Computed values

According to r²SCAN, orthorhombic La2Co2PbGe3Si2 (Iba2) has a formation enthalpy of -0.47 eV atom⁻¹.